Simulation summary

formula & functional & remark & electron injection barrier [eV] & hole injection barrier [eV] \\
\hline
P6$_{3}$/mmc Co(0001)/R$\bar{3}$c AlF$_{3}$(0001) contact, fit 2 & r²SCAN+rVV10 with HSE06 band edges & this method failed a lab check: a barrier's change between two metals on one substrate & 3.59 & 7.16 \\